Calculations on RuCoNaCl6 (C2) with r²SCAN+U yield a first moment of the normalized sodium partial phonon density of states of 136 1/cm, a first moment of the normalized cobalt partial phonon density of states of 153 1/cm, a first moment of the normalized ruthenium partial phonon density of states of 191 1/cm and a first moment of the normalized chlorine partial phonon density of states of 188 1/cm.

With r²SCAN+rVV10, we obtain for NbBa3P3O (Pnma) a first moment of the normalized barium partial phonon density of states of 88 1/cm, a first moment of the normalized niobium partial phonon density of states of 222 1/cm, a first moment of the normalized phosphorus partial phonon density of states of 223 1/cm and a first moment of the normalized oxygen partial phonon density of states of 400 1/cm.

Calculations on W3O8 (Pbam) with r²SCAN+U yield a first moment of the normalized tungsten partial phonon density of states of 196 1/cm and a first moment of the normalized oxygen partial phonon density of states of 457 1/cm.

Calculations on PbTm2S4 (Pnma) with DFT-r2SCAN yield a first moment of the normalized lead partial phonon density of states of 47 1/cm, a first moment of the normalized thulium partial phonon density of states of 104 1/cm and a first moment of the normalized sulfur partial phonon density of states of 223 1/cm.

Calculations on half-Heusler IrZrSb with DFT-r2SCAN yield a first moment of the normalized zirconium partial phonon density of states of 193 1/cm, a first moment of the normalized iridium partial phonon density of states of 128 1/cm and a first moment of the normalized antimony partial phonon density of states of 156 1/cm.

With r²SCAN+U, we obtain for RbMoO(PO4)Cl (P4/nmm) a first moment of the normalized rubidium partial phonon density of states of 72 1/cm, a first moment of the normalized molybdenum partial phonon density of states of 247 1/cm, a first moment of the normalized phosphorus partial phonon density of states of 643 1/cm, a first moment of the normalized oxygen partial phonon density of states of 490 1/cm and a first moment of the normalized chlorine partial phonon density of states of 161 1/cm.

Calculations on MnCsF4 (P4/n) with r²SCAN+U yield a first moment of the normalized cesium partial phonon density of states of 61 1/cm, a first moment of the normalized manganese partial phonon density of states of 302 1/cm and a first moment of the normalized fluorine partial phonon density of states of 269 1/cm.

Calculations on FeScF6 (R-3) with r²SCAN+U yield a first moment of the normalized iron partial phonon density of states of 284 1/cm, a first moment of the normalized scandium partial phonon density of states of 308 1/cm and a first moment of the normalized fluorine partial phonon density of states of 285 1/cm.

Calculations on NaAsS2 (P21/c) with DFT-r2SCAN yield a first moment of the normalized sodium partial phonon density of states of 147 1/cm, a first moment of the normalized arsenic partial phonon density of states of 164 1/cm and a first moment of the normalized sulfur partial phonon density of states of 215 1/cm.

Calculations on ZrLaSbO6 (P312) with DFT-r2SCAN yield a first moment of the normalized lanthanum partial phonon density of states of 116 1/cm, a first moment of the normalized zirconium partial phonon density of states of 222 1/cm, a first moment of the normalized antimony partial phonon density of states of 236 1/cm and a first moment of the normalized oxygen partial phonon density of states of 426 1/cm.

Calculations on Li2BPDC (C14H8Li2O4) (P2_1/c) with r²SCAN+rVV10 yield a first moment of the normalized lithium partial phonon density of states of 401 1/cm, a first moment of the normalized hydrogen partial phonon density of states of 1667 1/cm, a first moment of the normalized carbon partial phonon density of states of 881 1/cm and a first moment of the normalized oxygen partial phonon density of states of 499 1/cm.

With DFT-r2SCAN, we obtain for Ti2O9P2 (P-1) a first moment of the normalized titanium partial phonon density of states of 348 1/cm, a first moment of the normalized phosphorus partial phonon density of states of 636 1/cm and a first moment of the normalized oxygen partial phonon density of states of 500 1/cm.

With r²SCAN+rVV10, we obtain for AlGeS (R-3m) a first moment of the normalized aluminum partial phonon density of states of 293 1/cm, a first moment of the normalized germanium partial phonon density of states of 203 1/cm and a first moment of the normalized sulfur partial phonon density of states of 236 1/cm.

With r²SCAN+U, we obtain for GaCrMoO6 (P42nm) a first moment of the normalized gallium partial phonon density of states of 217 1/cm, a first moment of the normalized chromium partial phonon density of states of 307 1/cm, a first moment of the normalized molybdenum partial phonon density of states of 254 1/cm and a first moment of the normalized oxygen partial phonon density of states of 465 1/cm.

With DFT-r2SCAN, we obtain for FeCo3 (Fm-3m) a first moment of the normalized iron partial phonon density of states of 221 1/cm and a first moment of the normalized cobalt partial phonon density of states of 209 1/cm.

Calculations on Fe21Mn2B6 (Fm-3m) with DFT-r2SCAN yield a first moment of the normalized manganese partial phonon density of states of 169 1/cm, a first moment of the normalized iron partial phonon density of states of 221 1/cm and a first moment of the normalized boron partial phonon density of states of 526 1/cm.

Calculations on Zn2InSbO6 (R3) with DFT-r2SCAN yield a first moment of the normalized zinc partial phonon density of states of 173 1/cm, a first moment of the normalized indium partial phonon density of states of 175 1/cm, a first moment of the normalized antimony partial phonon density of states of 240 1/cm and a first moment of the normalized oxygen partial phonon density of states of 446 1/cm.

Calculations on hafnium titanate (HfTiO4) (P1) with DFT-r2SCAN yield a first moment of the normalized hafnium partial phonon density of states of 152 1/cm, a first moment of the normalized titanium partial phonon density of states of 311 1/cm and a first moment of the normalized oxygen partial phonon density of states of 446 1/cm.

Calculations on UPO4Cl (Cmcm) with r²SCAN+U yield a first moment of the normalized uranium partial phonon density of states of 120 1/cm, a first moment of the normalized phosphorus partial phonon density of states of 646 1/cm, a first moment of the normalized oxygen partial phonon density of states of 481 1/cm and a first moment of the normalized chlorine partial phonon density of states of 160 1/cm.

Calculations on manganese orthoarsenate (Mn3(AsO4)2) (P2_1/c) with r²SCAN+U yield a first moment of the normalized manganese partial phonon density of states of 181 1/cm, a first moment of the normalized arsenic partial phonon density of states of 328 1/cm and a first moment of the normalized oxygen partial phonon density of states of 450 1/cm.

Calculations on In2SeS2 (I4_1md) with r²SCAN+rVV10 yield a first moment of the normalized indium partial phonon density of states of 124 1/cm, a first moment of the normalized selenium partial phonon density of states of 121 1/cm and a first moment of the normalized sulfur partial phonon density of states of 253 1/cm.

Calculations on CrScZnS4 (Imma) with DFT-r2SCAN yield a first moment of the normalized zinc partial phonon density of states of 144 1/cm, a first moment of the normalized scandium partial phonon density of states of 220 1/cm, a first moment of the normalized chromium partial phonon density of states of 221 1/cm and a first moment of the normalized sulfur partial phonon density of states of 262 1/cm.

Calculations on Ti2MnBa3O9 (P6_3mc) with r²SCAN+U yield a first moment of the normalized barium partial phonon density of states of 112 1/cm, a first moment of the normalized manganese partial phonon density of states of 319 1/cm, a first moment of the normalized titanium partial phonon density of states of 315 1/cm and a first moment of the normalized oxygen partial phonon density of states of 399 1/cm.

With r²SCAN+U, we obtain for Sr2MnB2O6 (C2/m) a first moment of the normalized strontium partial phonon density of states of 136 1/cm, a first moment of the normalized manganese partial phonon density of states of 194 1/cm, a first moment of the normalized boron partial phonon density of states of 894 1/cm and a first moment of the normalized oxygen partial phonon density of states of 458 1/cm.